compound	system	functional	remark	result
adsorbate-free Ru(0001)	band of the umbrella of CH3 bonded to three Ru (3 modes per cell) at the reacting site after the step AlMe2* → AlMe* + Me* (earlier: AlMe3 monomer dissociates at its bond to Me), slab model with a cell area of 1.0 nm²	GGA-PBEsol	not checked against measurements; one Me had left the Al atom beforehand, which the equation doesn't show; the product may have lower forms	I_IR per cell (E ⊥ surface) 45 km/mol
otherwise H-passivated (110) surface of Si	band of the Si-H stretch of SiH3 bonded to Si (the lower in wavenumber of 2 such; 2 modes per cell) at the reacting site after the step SiH3CH3(g) → SiH3* + CH3* (at two bonded surface atoms (bare Si and bare Si)), slab model with a cell area of 1.3 nm²	GGA-PBEsol	not checked against measurements; the product may have lower forms	I_IR per cell (E ⊥ surface) 23 km/mol
hydroxylated monoclinic HfO2(001), with 7.6 bridging OH per nm²	band of the O-H stretch of weakly hydrogen-bonded OH bonded to two Hf (the lower in wavenumber of 2 such; one mode per cell) at the reacting site after the step O-H* + (O)2HfCl2* → (O)3HfCl* + HCl (earlier: HfCl4 binds at O-H and loses Cl as HCl, then the grafted group loses Cl as HCl to another O-H; one surface proton had also moved), 1.1 nm² cell	GGA-PBEsol	not checked against measurements; the product may have lower forms	I_IR per cell (E ⊥ surface) 4.6 km/mol
hydroxylated α-Al2O3(0001) (15.3 bridging OH/nm²)	band of the antisymmetric C-H stretch of CH3 bonded to C (mixed with the antisymmetric C-H stretch of CH2 bonded to C and Zn; 2 modes per cell) at the reacting site after the step O-SiMe3* + ZnEt2 → O-ZnEt* + SiMe3Et (earlier: SiMe3(NMe2) binds at O-H and loses NMe2 as HNMe2), slab model with a cell area of 1.4 nm²	GGA-PBEsol	not checked against measurements; another conformer than in r2SCAN+rVV10; the product may have lower forms; rough, from few k-points	IR intensity per cell summed over both in-plane directions 9.4 km/mol
Q³ α-cristobalite SiO2(101) surface (4.9 SiOH nm⁻²)	band of the rock of CH3 bonded to C (mixed with the rock of CH2 bonded to C and O; the highest in wavenumber of 3 such; one mode per cell) at the reacting site after the step O-H* + SiMe3(OEt) → O-SiMe2(OEt)* + CH4, slab model with a cell area of 1.6 nm²	r²SCAN+rVV10	not checked against measurements; the product may have lower forms	I_IR per cell (E ⊥ surface) 0.1 km/mol
bare β-Si3N4(0001)	band of the symmetric N-C stretch of CH3 bonded to N (mixed with the rock of CH3 bonded to N; Si-N stretch of N bonded to two C and Si; one mode per cell) at the reacting site after the step SiMe3(NMe2) → SiMe3* + NMe2*, 1.5 nm² cell	rev-vdW-DF2	not checked against measurements; the product may have lower forms	I_IR per cell (E ⊥ surface) 33 km/mol
fully passivated Ge(100)-2×1 with one SH on each dimer atom along one side of the row and one H on each along the other	band of the S-H stretch of SH bonded to Ge (one mode per cell), slab model with a cell area of 1.3 nm²	GGA-PBEsol	not checked against measurements	I_IR per cell (E ⊥ surface) 0.0 km/mol
a-InGaZnO4 (6.9 OH/nm²)	band of the antisymmetric deformation of SiH3 bonded to O (one mode per cell) at the reacting site before the step O-H* + O-SiH3* → (O)2SiH2* + H2 (earlier: SiH3(NiPr2) binds at O-H and loses NiPr2 as HNiPr2), slab model with a cell area of 1.2 nm²	rev-vdW-DF2	not checked against measurements; one small patch, and a learned potential made the glass	I_IR per cell (E ⊥ surface) 2.9 km/mol
Ir(111) with 0.25 ML of O in fcc hollows, (2×2)	band of the C-C stretch of CH bonded to two C and Ru (mixed with the bend of CH bonded to two C and Ru; the 4th highest in wavenumber of 4 such; one mode per cell) at the reacting site after the step Ru(EtCp)2 → C14H17Ru* + H* (Ru(EtCp)2 dissociates at a C-H bond of an ethyl's CH3), slab model with a cell area of 1.0 nm²	GGA-PBEsol	not checked against measurements; the product may have lower forms	I_IR per cell (E ⊥ surface) 1.4 km/mol
adsorbate-free Al(111)	band of the antisymmetric C-H stretch of CH3 bonded to N (2 modes per cell) at the reacting site after the step SiMe3(NMe2) → SiMe3* + NMe2*, slab model with a cell area of 1.1 nm²	rev-vdW-DF2	not checked against measurements; the product may have lower forms	I_IR per cell (E ⊥ surface) 11 km/mol
adsorbate-free Mo(110)	band of the skeletal bend at C bonded to two C, Mo and N (mixed with the skeletal bend at CH bonded to two C and two Mo; the 2nd highest in wavenumber of 3 such; one mode per cell) at the reacting site after the step aniline → NHPh* + H* (aniline dissociates at a bond to H), slab model with a cell area of 1.1 nm²	r²SCAN+rVV10	not checked against measurements; the product may have lower forms	I_IR per cell (E ⊥ surface) 0.3 km/mol
H-passivated diamond(111) with a single H on each top-layer C	band of the bend of CH bonded to three C (mixed with the motion of the slab's own bonds; 10 modes per cell) at the reacting site before the step C-H* + Hf(NMe2)4 → C-Hf(NMe2)3* + HNMe2, slab model with a cell area of 0.9 nm²	GGA-PBEsol	not checked against measurements	I_IR per cell (E ⊥ surface) 0.0 km/mol
uncovered InP(110)	band of the rock of CH3 bonded to Si (the 2nd highest in wavenumber of 4 such; 2 modes per cell) at the reacting site after the step SiMe3(NMe2) → SiMe3* + NMe2*, slab model with a cell area of 1.5 nm²	GGA-PBEsol	not checked against measurements; the product may have lower forms	I_IR per cell (E ⊥ surface) 44 km/mol
AlN(10-10) slab with a single H adsorbed on every top-layer N and a single NH2 on every top-layer Al	band of the rock of NH2 bonded to Al (the higher in wavenumber of 2 such; one mode per cell) at the reacting site after the step N-H* + Hf(NMe2)4 → N-Hf(NMe2)3* + HNMe2, slab model with a cell area of 0.9 nm²	r²SCAN+rVV10	not checked against measurements; noisy force constants; the product may have lower forms	I_IR per cell (E ⊥ surface) 1.4 km/mol
adsorbate-free Rh(111)	band of the rock of NH2 bonded to N and Rh (mixed with the twist of NH2 bonded to N and Rh; bend of NH bonded to N and two Rh; one mode per cell) at the reacting site after the step N2H4 → NHNH2* + H* (N2H4 dissociates at a bond to H), slab model with a cell area of 1.0 nm²	r²SCAN+rVV10	not checked against measurements; the product may have lower forms	I_IR per cell (E ⊥ surface) 0.0 km/mol
uncovered InAs(110)	band of the antisymmetric deformation of CH3 bonded to Si (mixed with the antisymmetric deformation of CH3 bonded to N; 7 modes per cell) at the reacting site after the step SiMe3(NMe2) → SiMe3* + NMe2*, slab model with a cell area of 1.6 nm²	GGA-PBEsol	not checked against measurements; the product may have lower forms	I_IR per cell (E ⊥ surface) 6.4 km/mol